compound & symmetry & system & functional & electron affinity [eV] \\
\hline
calcium pyrotantalate & Cmc2$_1$ & (110) facet, top layer CaO, then O, from the bulk band edges & HSE06 & 2.3 \\
C4H20MnN4O18V6 & P-1 & (010) surface, ending in O over H and OH2, from the bulk band edges & HSE06 & 3.9 \\
AgCuCdSiS$_4$ & I-4 & (103) facet, top layer Ag, then S, from the bulk band edges & HSE06 & 4.0 \\
Cu$_2$MgSiSe$_2$S$_2$ & Fmm2 & (112) facet, top layer MgSiSeS, then Cu$_2$SeS, from the bulk band edges & HSE06 & 3.6 \\
C$_7$H$_{12}$Li$_2$O$_{11}$S & P-1 & (100) facet, top layer a half layer of H, then a half layer of H$_4$O$_4$, H, HO, 2 C, a half layer of H and O, from the bulk band edges & HSE06 & 2.5 \\
ZnMnO3 & R-3 & (0001) surface, ending in Zn over 3 O, from the bulk band edges & HSE06 & 3.9 \\
SnSiS$_3$ & P2$_1$/c & (010) facet, top layer Sn, then S and S, from the bulk band edges & HSE06 & 2.8 \\
BiCu$_2$O$_4$ & I4$_1$/a & (110) facet, top layer O, then 2 Cu, from the bulk band edges & r2SCAN & 5.5 \\